compound & space group & method & remark & energy of mixing from TiSi4C5 and HfSi4C5 in the Imm2 structure [meV/atom] \\
\hline
HfTiSi8C10 & Cm & revPBE & doubtful: it includes the strain energy of another functional's geometry & 0.202 \\